hydroxylated α-cristobalite SiO2(101) (single silanols, 4.9 OH/nm²), C atom (in C4H11N2, which has no bond to the surface; bonded to 3 H and N; one of 2 alike) of reacted N,N'-dimethylacetamidine (turned into C4H11N2 (with H from the slab, with no bond to the surface)), coverage 0.61 per nm² | PBEsol ΔSCF on r2SCAN+rVV10 geometries (remark: its lab check passed, but had no case like this; other products may be lower) | C 1s core ionization energy (relative to the vacuum level of the surface with no adsorbate, calibrated using one experimental peak): 291.94 eV